Compound & Space group & System & Functional & Remark & Result \\
\hline
tetragonal SrAuP(100) surface & I-4m2 & film thickness 8.6 Å & r2SCAN meta-GGA & - & E_vac − E_F 3.26 eV \\
orthorhombic Fe2Co7Si3 & Immm & - & r2SCAN meta-GGA & - & magnetic moment 1.25 Bohr magnetons per atom \\
Rh2CoAl & - & (11-20) slab, ≈8 Å thick, Al → Ga substitution at the outermost Al sites & r2SCAN meta-GGA & - & near-Fermi-level density of states (DOS, window half-width ≈ 0.2 eV) 0.881 states/eV per atom; spin polarisation near the Fermi level -0.74 %; maximum atom-resolved spin moment 1.987 μB \\
tetragonal VMnAl2 & P4/mmm & Ni_{Mn}, 1 in every 8 substituted & DFT (PBEsol) & - & a-axis lattice constant 2.690 Å; cell length c 7.342 Å; avg. dopant–NN distance (12 neighbors) 2.598 Å; volumetric strain based on volume per atom -0.750 % \\
orthorhombic ordered Mg0.5Hg0.5Te & Pmn21 & In_{Hg}, 1 in every 8 substituted & DFT (PBEsol) & - & computed largest spacing between adjacent energy levels near the Fermi level 0.573 eV; computed HOMO-LUMO gap 0.000 eV \\
rhombohedral ZrNbFe3Co & R3m & - & DFT (PBEsol) & not the ground state & near-Fermi-level density of states (DOS, window half-width ≈ 0.4 eV) 1.278 states/eV per atom; spin polarisation near the Fermi level -7.30 % \\
monoclinic Mg2HgSe3 & Cc & - & rev-vdW-DF2 & doubtful: it includes the strain energy of another functional's geometry & formation enthalpy -0.89 eV per atom \\
rhombohedral AmSb & R-3m & Cd_{Sb}, 1 in every 14 substituted & DFT-LDA & - & net magnetic moment of the simulation cell (spin only) 0.000 μB; maximum atom-resolved spin moment 6.187 μB \\